Calculations on the (101) surface plane of Ta$_{2}$Ge in I4/mcm, no. 140 (slab thickness = 6.0 Å) with HSE yield an electron work function of 3.97 eV.

With r²SCAN, we obtain for a neutral H$_{\mathrm{i}}$ center in PdZn$_{8}$ in I4/mmm, no. 139 (periodic cell with 27 atoms) a density of states within about 0.4 eV of the Fermi energy of 0.248 states/eV per atom.

Calculations on a Se$_{\mathrm{Br}}$ center in HfTiBr$_{6}$ in P$\bar{3}$1m, no. 162 (Se doping level: 16.7%) with r²SCAN+D3(BJ) yield a density of states within about 0.4 eV of the Fermi energy of 0.076 states/eV per atom, a spin polarization around the Fermi energy of 41.30 %, a total spin moment per cell of 1 μ_B and a maximum local spin moment of 0.739 μ_B.

Calculations on the (100) surface of La2Au2Ga in P4/mbm (15.7 Å film) with HSE yield a density of states within about 0.2 eV of the Fermi energy of 0.660 states/eV per atom.

Calculations on a (111) slab of Pd$_{6}$Zn$_{2}$B (slab thickness of about 9 Å, surface indexed in the ordered cell) with v2-sregTM yield a calculated VBM–CBM gap of 0.00 eV.

With r²SCAN+rVV10, we obtain for a Cd$_{\mathrm{Cu}}$ center (site 1 of 2) in Cu$_{2}$SbTe$_{3}$ in Cc, no. 9 (site fraction 1/12) a density of states within about 0.4 eV of the Fermi energy of 0.454 states/eV per atom.

With GGA-PBEsol, we obtain for CsK$_{2}$Cl$_{3}$ in Immm, no. 71 a volume per atom of 34.2 Å³ per atom.

Calculations on a neutral Ar interstitial in SrGe2 in Pnma (24-atom cell) with GGA-PBEsol yield a calculated highest occupied to lowest unoccupied eigenvalue gap of 0.000 eV.